Simulation summary

Within r2SCAN+D4, the tetragonal BeCu2I4(101) surface (I-42m) (10.5 Å film) is found to have an E_vac − E_CBM of 2.26 eV.
the tetragonal FOPu(100) surface (P4/nmm) (3.9 Å film) was studied in DFT-r2SCAN, where its E_vac − E_CBM equals 2.29 eV.
An atomically thin sheet of monoclinic In8S2Se5Te (Pm) (2 layers) was studied in HISS (remark: doubtful), where its E_vac − E_CBM equals 4.12 eV.
Within mTASK, the orthorhombic Li2O3Zr(100) surface (Cmmm) (6.3 Å film) is found to have an E_vac − E_CBM of 1.02 eV.
the tetragonal CdO3Zn2(100) surface (I-4m2) (8.3 Å film) was studied in DFT-HSE06, where its E_vac − E_CBM equals 4.33 eV.
Within DFT-PBEsol, the (100) surface of RbCl2 (I4/mmm) (6.7 Å film) is found to have an E_vac − E_CBM of 3.85 eV.
Within HISS, the (010) surface of Mg2CdO3 (Cc) (10.1 Å film) is found to have an E_vac − E_CBM of 2.87 eV.
An atomically thin sheet of NiO2 was studied in DFT-r2SCAN, where its E_vac − E_CBM equals 6.91 eV.
A (100) film of AgZnVO4 (about 8 Å thick, with S for the outermost O) was studied in DFT (LDA), where its E_vac − E_CBM equals 5.00 eV.
The (010) surface of InAl3AsSb3 (Cm) (4.3 Å film) was studied in DFT-r2SCAN, where its E_vac − E_CBM equals 3.62 eV.
the trigonal As2BiY3(10-10) surface (P-3m1) (7.2 Å film) was studied in DFT-HSE06 (remark: doubtful: this k-mesh is coarse for a metal), where its E_vac − E_CBM equals 3.55 eV.
A (11-20) thin film of Br6GeTlY (about 14 Å thick (on the ordered crystal's own axes), with Cl for the outermost Br) was studied in DFT-HSE06, where its E_vac − E_CBM equals 2.68 eV.